{"formula": "Au2ZnSiS4", "sg": "I-42m", "case": "at 2 GPa", "xc": "PBEsol", "cell volume per atom [Å^3/atom]": 19.5}
{"formula": "PbSnO2Se", "sg": "P4/mmm, #123", "xc": "LDA", "heat of formation [eV/atom]": -0.84}
{"formula": "anatase HfO2", "sg": "I41/amd", "case": "+1% biaxial strain in the (001) plane", "expt.": "HfO2 (phase not stated): band gap = 5.6 eV (approximate, gate dielectric)", "xc": "GW (G0W0@PBEsol)", "theoretical Eg [eV]": 6.32}
{"formula": "ScCu2InO4", "sg": "P-3m1", "xc": "r2SCAN", "cell volume per atom [Å^3/atom]": 13.2}
{"formula": "BaMnAsCl", "sg": "Cm, #8", "xc": "vdW-DF-C09", "cell volume per atom [Å^3/atom]": 27.7}
{"formula": "Cu2NiSn", "sg": "Pm", "case": "+0.5% uniaxial strain along [100]", "xc": "PBEsol", "mean density of states in a window of roughly ±0.2 eV centred on EF [states/eV per atom]": 0.445, "strain energy per atom [meV/atom]": 0.093, "axial stress under uniaxial loading (tensile positive) [GPa]": 0.556}
{"formula": "Zn4Se2STe", "sg": "Pm", "case": "-0.75% biaxial strain in the (010) plane", "xc": "HSE06@PBE", "theoretical Eg [eV]": 1.80}
{"formula": "CuAu-ordered GaAlN2", "sg": "P-4m2", "case": "+2% biaxial strain in the (001) plane, other dimensions held", "xc": "vdW-DF", "remark": "without LO-TO splitting", "top zone-centre optical mode [cm⁻¹]": 624}